Simulation summary

r²SCAN predicts that orthorhombic Ba2Au3Sb (space group #69) has a n(Ba 5p) per atom summed over filled states of 6.0, a centre of gravity of the occupied Ba 5p states with respect to the Fermi energy of -13.92 eV, a n(Au 5d) per atom summed over filled states of 9.8, a centre of gravity of the occupied Au 5d states with respect to the Fermi energy of -4.41 eV, a n(Sb 5s) per atom summed over filled states of 1.8 and a centre of gravity of the occupied Sb 5s states with respect to the Fermi energy of -9.23 eV.